Simulation summary

## Al0.75Sc0.25N, layered hexagonal, buckling suppressed by constraint, Ga dopant on 16.7% of cation sites, zero stress, one Al28Sc12Ga8N48 special quasirandom structure (SQS)
HSE06 on r²SCAN+rVV10 geometries results
remark: not checked against measurements
valence band edge relative to the wurtzite VBM, with levels aligned at the anions: 1.22 eV
conduction-band offset relative to the wurtzite phase, aligned at the anions: -0.39 eV

## TiO2 in the rutile structure with Al on 2 of the Ti sites and 1 O site left vacant in 8 formula units, lowest arrangement found, (110) film strained 50% of the way to the lattice of SnO2, space group P1, the ideal rutile cell's axes a ≤ b
PBEsol results
remark: not checked against measurements; functionals disagree on whether it's polar; its symmetry isn't settled; undoped rutile TiO2 comes out much too soft; includes local shifts around the defects
mean Ti polar displacement along the a axis: 0.017 Å
b component of the average Ti polar displacement: 0.013 Å
mean polar off-centring of titanium along the c axis: 0.170 Å

## the gas-phase dissociative electron attachment e⁻ + Bi(OMe) → Bi⁻ + OCH3
ωB97M-V//ωB97X-D3(BJ) results
remark: not checked against measurements
thermodynamic threshold energy at 0 K: 1.02 eV

## clean MgO(100) slab, Al atom (bonded to 3 Cl, and to O of the surface) of intact adsorbed AlCl3, adsorbed at a surface density of 0.71 × 10¹⁴ per cm²
r²SCAN+rVV10 results
d_min(Al–Cl): 2.12 Å
longest Al–Cl bond length: 2.15 Å
Al–O bond length to the surface: 1.78 Å
Δz above the uppermost heavy atom of the adsorbate-free surface: 2.2 Å